ordered Cd$_{0.5}$Zn$_{0.5}$S$_{0.5}$Se$_{0.5}$ (#156) by DFT (PBE) → volume 24.8 Å³/atom